Compound; Theory; Remark; Result
the reaction SiCl3F* → SiCl3* + F* on Si-terminated NbSi2(10-12); rev-vdW-DF2; the saddle is mainly another motion than the bond's breaking; "F-Si distance in the transition state (breaking bond) 1.73 Å; magnitude of the transition state's imaginary frequency (rigid slab) 37 cm-1; net Bader charge on the adsorbate in the transition state -0.44 e; zero-point correction to the forward barrier -0.03 eV"
loss of one F atom from adsorbed SiClF2 to the surface, forming SiClF* and F*, on Si-terminated Mo5Si3(110); rev-vdW-DF2; -; "F-Si distance in the transition state (breaking bond) 2.07 Å; magnitude of the transition state's imaginary frequency (rigid slab) 101 cm-1; net Bader charge on the adsorbate in the transition state -0.71 e; zero-point correction to the forward barrier -0.03 eV"
SiCl2F(a) → SiCl2(a) + F(a) on the Si-terminated (112) face of the tetragonal polymorph of WSi2; rev-vdW-DF2; -; "F-Si distance in the transition state (breaking bond) 1.81 Å; magnitude of the transition state's imaginary frequency (rigid slab) 81 cm-1; net Bader charge on the adsorbate in the transition state -0.53 e; zero-point correction to the forward barrier -0.03 eV"
dissociation of adsorbed SiF2I into adsorbed SiFI and an adsorbed F atom on Si-terminated MnP-type RhSi(011) (axes b < a < c); rev-vdW-DF2; -; "F-Si distance in the transition state (breaking bond) 1.76 Å; magnitude of the transition state's imaginary frequency (rigid slab) 24 cm-1; net Bader charge on the adsorbate in the transition state -0.15 e; zero-point correction to the forward barrier -0.02 eV"
elementary step SiH3F* → SiH3* + F* on Si-terminated MoSi2(10-11) (hexagonal phase); rev-vdW-DF2; -; "F-Si distance in the transition state (breaking bond) 1.87 Å; magnitude of the transition state's imaginary frequency (rigid slab) 280 cm-1; net Bader charge on the adsorbate in the transition state -0.32 e; zero-point correction to the forward barrier -0.02 eV"
adsorbed SiF + adsorbed H → adsorbed HF + adsorbed Si over Mo(110); rev-vdW-DF2; -; "F-Si distance in the transition state (breaking bond) 2.01 Å; F-H distance in the transition state (forming bond) 1.16 Å; magnitude of the transition state's imaginary frequency (rigid slab) 951 cm-1; net Bader charge on the adsorbate in the transition state -0.34 e; zero-point correction to the forward barrier -0.10 eV"
dissociation of adsorbed SiH3F into adsorbed SiH3 and an adsorbed F atom on Si-terminated IrSi(011) (axes b < a < c); rev-vdW-DF2; it probably has a faster way to split; "F-Si distance in the transition state (breaking bond) 1.84 Å; magnitude of the transition state's imaginary frequency (rigid slab) 256 cm-1; net Bader charge on the adsorbate in the transition state -0.26 e; zero-point correction to the forward barrier -0.02 eV"